B4 zinc monoxide, V(Zn)–V(O) center, charge +1, spin 1/2, about C1 symmetry, nucleus: Zn with 4 O at 1.93 to 1.99 Å, 1.99 Å from the atom with the most spin by HSE06 => ⁶⁷Zn electric quadrupole coupling e²qQ/h 15.3 MHz, EFG asymmetry parameter η 0.51, net spin within the atom's Voronoi cell 0.006 electrons, s-projected spin magnetization within the atom's PAW sphere -0.005 electrons, atomic p spin population ρp (PAW sphere) -0.006 electrons, d-orbital spin population in the atom's PAW sphere 0.017 electrons